{"formula": "HgMnTe₂", "sg": "R3̄m, no. 166", "case": "(112̄0) surface plane, t_film = 7.6 Å", "xc": "HSE06", "net magnetization [Bohr magnetons per atom]": 0.97}